At the r²SCAN level, 6H-carborundum in P6_3mc, hexagonal (initialized in form 2 of P63mc) (remark: doubtful: it includes the strain energy of another functional's geometry) shows an energy relative to the P63mc (form 1) phase of -0.29 meV per atom. According to GGA-PBEsol, zinc blende ZnS (remark: doubtful: it includes the strain energy of another functional's geometry) has an energy relative to the P63mc (form 1) phase of -1.50 meV per atom.